{"formula": "rhombohedral KMoO₂", "sg": "R3̄m, rhombohedral", "xc": "r2SCAN+U", "atomic volume [Å^3/atom]": 14}
{"formula": "hexagonal InMo₃S₃", "sg": "P6₃/m, hexagonal", "xc": "DFT (r2SCAN)", "atomic volume [Å^3/atom]": 21}